TASK predicts that a Ga dangling bond (backed by three N) with added Cl near the interface of Al2O3 on Al0.25Ga0.75N(0001) (interface 1 (Al₂O₃ on Ga-polar Al₀.₂₅Ga₀.₇₅N(0001)), 0.8 Å into the Al₀.₂₅Ga₀.₇₅N) (remark: one site in one model; shallow levels aren't counted; a lower structure may be missing) has a stable charge state q for EF anywhere in the Al₀.₂₅Ga₀.₇₅N band gap of 0.00 e.
r2SCAN gives an N dangling bond (backed by three Ga) with O in place of the N near the interface of SiO2 on the polar faces of Al0.25Ga0.75N (interface 2 (SiO₂ on N-polar Al₀.₂₅Ga₀.₇₅N(000-1)), 1.1 Å into the Al₀.₂₅Ga₀.₇₅N) (remark: one site in one model; shallow levels aren't counted) a stable charge state q for EF anywhere in the Al₀.₂₅Ga₀.₇₅N band gap of 0.00 e.